Within HSE06, ScAlSF4 in P4/mmm is found to have a computed direct gap Eg^dir of 2.21 eV.
BiPtI in P4/nmm was studied in r2SCAN+rVV10, where its enthalpy of formation equals -0.27 eV/atom.
Within r2SCAN+rVV10, maslovite (BiPtTe) is found to have an enthalpy of formation of -0.37 eV/atom.
Within r2SCAN+rVV10, Hg in Fm-3m is found to have a magnetization M of 0.00 μB/atom.
Within r2SCAN+rVV10, SnSe₄ in I4̄2d is found to have a volume per atom of 28.8 A^3/atom.
Within HSE06, Pd3AlTaSe4 in P-43m is found to have a computed direct gap Eg^dir of 0.80 eV and a computed band gap with SOC of 0.38 eV.
Bi₂Cd₃OF₁₀ in C2 was studied in r2SCAN+rVV10, where its bulk modulus equals 96 GPa.
a (001)-oriented MoC surface in P4₂mc was studied in r²SCAN, where its E_surf equals 3.31 J/m².